Computed values

When monoclinic BiSn4In (space group C2/m, monoclinic) is calculated with r2SCAN meta-GGA, the atomic volume is 28.4 Å³/atom.
When Ca6PN2 (space group C2/m) is calculated with r2SCAN meta-GGA, the atomic volume is 24.4 Å³/atom.
When orthorhombic ZnSc2N (space group Cmcm, orthorhombic) is calculated with r2SCAN meta-GGA, the atomic volume is 15.1 Å³/atom.
When Ta2Pd8Al (space group Immm) is calculated with r2SCAN meta-GGA, the atomic volume is 15.5 Å³/atom.
When K4IrH6 (space group Im-3m) is calculated with r2SCAN meta-GGA, the atomic volume is 22.3 Å³/atom.
When monoclinic Mg6Y3La (space group P21/m, monoclinic) is calculated with r2SCAN meta-GGA, the atomic volume is 27.4 Å³/atom.
We ran r2SCAN+rVV10 on monoclinic SnPuRbSe3 (space group P21/m, monoclinic) and found that its atomic volume is 33.6 Å³/atom.
We ran r2SCAN+rVV10 on C11H15N3O3S (space group P-1) and found that its atomic volume is 8.8 Å³/atom.
When triclinic ZnCdTl2Br6 (space group P1, triclinic) is calculated with r2SCAN+rVV10, the atomic volume is 31.7 Å³/atom.
We ran r2SCAN meta-GGA on tetragonal Sc2P (space group P4/nmm, tetragonal) and found that its atomic volume is 18.6 Å³/atom.
When monoclinic K2CsP2 (space group C2/m, monoclinic) is calculated with r2SCAN+rVV10, the atomic volume is 30.7 Å³/atom.
We ran r2SCAN meta-GGA on tetragonal GaZn2Zr (space group P4/mmm, tetragonal) and found that its atomic volume is 16.4 Å³/atom.